When the band of the Si-O stretch of OH bonded to Si (3 modes per cell) at the reacting site before the step O-H* + SiMe3Cl → O-SiMe3* + HCl on amorphous SiO₂ surface carrying 4.1 × 10¹⁴ OH/cm² (1.5 nm² per periodic cell) is calculated with rev-vdW-DF2 (remark: one small patch, and a learned potential made the glass), the ⟨d⟩ of the stretching bonds is 1.632 Å.
We ran DFT (PBEsol) on the band of the symmetric N-H stretch of weakly hydrogen-bonded NH2 bonded to Hf and Si (2 modes per cell) at the reacting site after the step N-H* + N-HfCl3* → (N)2HfCl2* + HCl (earlier: HfCl4 binds at N-H and loses Cl as HCl) on β-Si3N4(0001) with 6.0 NH2 and 6.0 NH per nm² (1.5 nm² cell) (remark: another conformer than in r2SCAN+rVV10; the product may have lower forms) and found that its ⟨d⟩ of the stretching bonds is 1.034 Å.
We ran r²SCAN+rVV10 on the band of the symmetric C-H stretch of CH3 bonded to N (2 modes per cell) at the reacting site after the step Si-H* + Mo(NtBu)2(NMe2)2 → Si-Mo(NtBu)2(NMe2)* + HNMe2 on H-terminated Si(100)-(2×1) (one H per dimer atom) (1.2 nm² per periodic cell) (remark: the product may have lower forms) and found that its ⟨d⟩ of the stretching bonds is 1.099 Å and its Cartesian interatomic force constant along the bond is 28.0 eV/Å².